Task: estimate the r²SCAN (VASP, relaxed, spin orbit: False) result for the tin dopant replacing silicon at film site 7, next to 4 Ti and 4 Si atoms, in sample 21 of an amorphous Ti0.50Si0.50 contact to silicon.
Answer: dopant segregation energy referenced to the bulk 0.0409 eV, ΔΦBn -0.127 eV and ΔV on dopant incorporation 13.4 Å^3